First-principles data

Formula	Case	Theory	Remark	Zn 1s XPS binding energy shift (initial-state approximation) referenced to the mean of all Zn sites in the defect-free film [eV]	Initial-state Zn 1s core-level shift (CLS) from the same atom's binding energy in the pristine structure [eV]
a-InGaZnO4 (low density, 4.75 g/cc)	Zn atom (bonded to 3 O; 3.79 Å from the defect) at an O vacancy holding one H (charge -1; as H on metal; the missing O was bonded to 1 In, 1 Ga and 1 Zn; nearest metals In at 1.7 Å, Zn at 1.8 Å, Ga at 2.3 Å, In at 3.7 Å and In at 4.2 Å)	r²SCAN	not checked against measurements; a learned potential made the glass; metals trap two of the electrons, and in HSE06 such forms are almost never as stable as charge +1; without the cell's charged background, about 0.2 eV higher per unit of positive charge; with the core hole its sign may differ	0.86	0.05